We ran r2SCAN+U on FeMoO7V [P-1] and found that its energy of formation is -2.00 eV per atom. We ran r²SCAN on SrCu2Cd(CN)6 [P1] and found that its computed band gap is 3.00 eV.